DFT results

compound & symmetry & theory & remark & result \\
\hline
Mg4PdBi & C2/c & DFT (r2SCAN) & - & quadrupole coupling size (Bi) 255 MHz; highest NQR line (Bi) 41.0 MHz \\
mercury(II) iodide nitrate & #62 & hybrid DFT (HSE06) & - & theoretical least direct gap 3.65 eV; theoretical band gap with spin-orbit coupling 3.60 eV; theoretical least direct gap with spin-orbit coupling 3.60 eV \\
YRuPtGe2 & I-4m2 & DFT (r2SCAN) & - & mean Bader charge (Y) 1.77 e; mean Bader charge (Ru) -0.49 e; mean Bader charge (Pt) -1.09 e; mean Bader charge (Ge) -0.10 e \\
Fr₃UCl₆ & #14 & r2SCAN+U & - & mean Bader charge (Fr) 0.89 e; mean Bader charge (U) 2.13 e; mean Bader charge (Cl) -0.80 e \\
Y₆TeO₁₂ & #148 & DFT (r2SCAN) & - & formation energy -3.40 eV per atom \\
C8H8HoNO9 & P-1 & hybrid DFT (HSE06) & 4f levels left out & theoretical least direct gap 3.92 eV \\
Mn2VCl6 & C2/m & hybrid DFT (HSE06) & - & sizes of the largest moments within atomic spheres (Mn) 4.50 μB; sizes of the largest moments within atomic spheres (V) 2.50 μB \\
Cs8I3Br5 & R-3m & r2SCAN+rVV10 shifted to the HSE06 gap & - & onset of direct absorption at 1 per μm 5.13 eV; theoretical onset above band gap 0.07 eV; onset of direct absorption at 10 per μm 5.68 eV; direct absorption at 589 nm 0.00 per μm; efficiency of an ideal solar cell 0.5 μm thick by direct absorption 0.0 % \\